We ran harmonic transition-state theory on r2SCAN+rVV10//rev-vdW-DF2 on the reaction Ru(Cp)* + O* → Ru(cyclo[CCHCHCHCH])* + OH* on Ru(0001) (remark: the same calculation in rev-vdW-DF2 missed its lab check on barriers) and found that its 200 °C forward rate constant per site at unit coverages, log10(k/s⁻¹) is -6.6, its 300 °C forward rate constant per site at unit coverages, log10(k/s⁻¹) is -3.4, its 400 °C forward rate constant per site at unit coverages, log10(k/s⁻¹) is -1.1 and its lg(k_rev/s⁻¹) at 300 °C, site-normalised, unit coverages is 1.6.

When the reaction Al(CH3)F2* → Al(CH3)F* + F* on Mo(111) is calculated with harmonic transition-state theory on optB88-vdW//rev-vdW-DF2 (remark: the same calculation in rev-vdW-DF2 missed its lab check on barriers), the base-10 logarithm of the forward reaction rate constant in s⁻¹ at 200 °C is 4.3, the base-10 logarithm of the forward reaction rate constant in s⁻¹ at 300 °C is 5.8, the base-10 logarithm of the forward reaction rate constant in s⁻¹ at 400 °C is 6.9, the lg(k_rev/s⁻¹) at 300 °C, site-normalised, unit coverages is 10.2 and the log10 of the fraction of gas-phase collisions with the surface that lead to reaction at 300 °C is 0.0.